Calculated properties

r²SCAN on HSE06 geometries gives interstitial Pt in β-Si3N4 (P63/m) (charge -1, spin 1/2, about C3h symmetry, nucleus: Pt with 9 N at 2.55 to 2.93 Å and 3 Si at 2.58 Å, part of the defect and with the most spin) (remark: transition-metal guests' couplings missed their lab check; this charge is never the stable one; the orbital term is left out, and may be large; in a test radical the isotropic part was over 25% off the all-electron value) an anisotropic ¹⁹⁵Pt hyperfine coupling constant b (A∥ = a + 2b) of 18.9 MHz.

r²SCAN gives an O atom (bonded to 3 In and 1 Zn; 3.85 Å from the defect) at interstitial H (charge +1; as a hydroxyl; nearest metals In at 2.6 Å, Zn at 2.6 Å, In at 2.7 Å, In at 2.9 Å and In at 3.0 Å) in indium zinc oxide (amorphous, 1 In per 1 Zn) (remark: such values missed their lab check; a learned potential made the glass; includes a lasting rearrangement of the glass) a ¹⁷O quadrupole coupling C_Q (eQV_zz/h) of -2.02 MHz and a quadrupolar asymmetry parameter ηQ of 0.45.

r²SCAN predicts that Ru-decorated Σ11 (113)[1-10] STGB of FCC Ir (substitutional (Ir replaced), solute loading 1.17 atoms per nm²) (remark: the solute's site lies off the boundary plane) has a nearest-neighbour Ru–Ir spacing (minimum) of 2.66 Å, a Q_Bader of solute Ru of 0.38 e and an expansion normal to the boundary relative to the clean boundary of -0.01 Å.

LAK on r²SCAN geometries predicts that a Ga atom (with a share of the trapped electrons; neighbours O at 1.94, 2.01 and 2.05 Å; nearest metal In at 2.68 Å; 1.8 Å from the defect) at an O vacancy holding one H (charge -1; as H on metal; the missing O was bonded to 1 In and 2 Ga; nearest metals Ga at 1.8 Å, Ga at 1.8 Å, In at 2.1 Å, Ga at 3.6 Å and Ga at 3.6 Å) in a-In–Ga–Zn–O with cation ratio In:Ga:Zn = 2:3:1 (remark: such values missed their lab check; a learned potential made the glass; it may ionize in a larger cell; metals trap two of the electrons, and in HSE06 such forms are almost never as stable as charge +1) has a ⁷¹Ga C_Q of -30.0 MHz and a quadrupolar asymmetry parameter ηQ of 0.46.